DFT results

formula & symmetry & functional & result \\
\hline
Mo₃Se₂S₄ & P1 & GLLB-SC & hole mass (harmonic mean over directions) 0.784 m_e \\
ordered W₀.₅Mo₀.₅N & Pmm2 & PBEsol & density of states within about 0.4 eV of the Fermi level 0.520 states/eV per atom \\